Computed values

1. WZ InP: DFT (PBEsol) Debye temperature ΘD from the average sound velocity 293.6 K; vs experimental value: InP (zincblende, F-43m): Debye temperature 321 K (0 K)